## trigonal LiNa₂F₆ (P321)
r²SCAN results
crystal density: 2.787 g/cm³
average nearest-neighbor distance ⟨d_NN⟩: 2.092 angstrom
lattice parameter a: 5.864 angstrom
unit cell dimension c: 3.340 angstrom
average distance from the Na site to its 6 nearest neighbors: 2.280 angstrom